{"formula": "orthorhombic Cu3 O6 Sc1", "sg": "No. 65", "xc": "r2SCAN+U", "theoretical density [g/cm3]": 5.41, "energy relative to competing phases [meV/atom]": 123}